Simulation summary

low-density amorphous InGaZnO4 (4.75 g/cm³), O atom (neighbours Ga at 1.88 Å (which has 3 O), Zn at 2.08 Å (4 O), In at 2.18 Å (5 O), In at 2.48 Å (6 O); 2.57 Å from the defect) at an O vacancy holding one H (charge +1; as H on metal; the missing O was bonded to 2 Ga and 1 Zn; nearest metals Ga at 1.7 Å, Ga at 1.9 Å, Zn at 2.3 Å, Ga at 3.6 Å and In at 3.8 Å) | HSE06 on r2SCAN geometries (remark: such values missed their lab check; a learned potential made the glass) | quadrupole coupling C_Q of ¹⁷O: 3.50 MHz | field-gradient asymmetry η: 0.86